Computed values

CaBiFeO4 (space group P21/c)
functional: r2SCAN+U
site magnetic moment (max.): 3.70 μB
spontaneous magnetization: 0.00 T
lowest energy among non-FM spin configurations, referenced to FM: -4 meV per magnetic atom

BiNbO$_{5}$ (space group Immm)
functional: r2SCAN+rVV10
theoretical density: 6.51 g/cm^3
decomposition energy ΔE$_{d}$ (compound minus competing phases): 295 meV atom⁻¹
cohesion energy: 5.10 eV atom⁻¹
total DOS at the Fermi energy: 0.05 per eV per atom

SiO$_{2}$ (space group R$\bar{3}$m), nonmagnetic calculation
functional: r2SCAN+rVV10
ΔE$_{f}$: -3.0 eV atom⁻¹
experiment: SiO2 (phase not stated): formation enthalpy -910.7 kJ/mol (298 K)

LiPtSn (space group P6$_{3}$/mmc)
functional: r2SCAN meta-GGA
ΔE$_{f}$: -0.7 eV atom⁻¹

Zr$_{2}$TiO$_{6}$ (space group P2$_{1}$2$_{1}$2$_{1}$)
functional: r2SCAN meta-GGA
ΔE$_{f}$: -3.6 eV atom⁻¹

PtMoS4 (space group Pm)
functional: r2SCAN+rVV10
ΔE$_{f}$: -0.6 eV atom⁻¹

CuCoF8 (space group C2/c)
functional: r2SCAN meta-GGA
ΔE$_{f}$: -1.5 eV atom⁻¹

YZr2NbO8 (space group I-42m), (001) surface
functional: r2SCAN meta-GGA
γ$_{surf}$: 1.1 J m⁻²

W3SiN6 (space group P-6m2)
functional: r2SCAN meta-GGA
V/N: 11 Å3/atom

MgZnNiPtS$_{4}$ (space group P$\bar{1}$)
functional: r2SCAN+rVV10
V/N: 18 Å3/atom

NiFe$_{2}$O$_{4}$ (space group Ima2)
functional: r2SCAN+U
decomposition energy ΔE$_{d}$ (compound minus competing phases): 24 meV atom⁻¹

ZrNbMn$_{4}$(0001) surface (space group R3m)
functional: r2SCAN+rVV10
γ$_{surf}$: 2.4 J m⁻²